Q: What does r2SCAN on HSE06 geometries give for a nitrogen vacancy (V_N) in BN in #216 (charge 0, spin 1/2, about D2d symmetry, nucleus: B with 4 N at 1.56 Å, 2.48 Å from the atom with the most spin, mean of 4 alike)?
A: The nuclear quadrupole coupling constant of ¹¹B is 0.01 MHz and the local spin population from Voronoi analysis is 0.006 electrons.